{"compound": "Zr7As4", "space_group": "P-1", "system": "neutral As interstitial, 44-atom cell", "method": "r2SCAN", "remark": "doubtful: the average over energy may be far from the value at the Fermi level itself, and can even change the other way", "density of states within about 0.4 eV of the Fermi level [states/eV per atom]": 0.569}
{"compound": "cubic CrAl₇", "space_group": "Fm-3m, No. 225", "method": "HSE06", "density of states within about 0.4 eV of the Fermi level [states/eV per atom]": 0.318, "spin polarisation near the Fermi level [%]": 3.55, "largest spin moment on one atom [μB]": 3.752}
{"compound": "monoclinic PdAu", "space_group": "C2/m, No. 12", "system": "neutral interstitial H atom (Hᵢ), 36-site supercell", "method": "vdW-DF3-opt1", "remark": "doubtful: the average over energy may be far from the value at the Fermi level itself, and can even change the other way", "density of states within about 0.4 eV of the Fermi level [states/eV per atom]": 0.856}
{"compound": "cubic Pt₃In₇", "space_group": "Im-3m, No. 229", "system": "Bi-for-In substitution (Bi(In)) (4-fold site), 1/28 substitution", "method": "HSEsol", "density of states within about 0.4 eV of the Fermi level [states/eV per atom]": 0.202}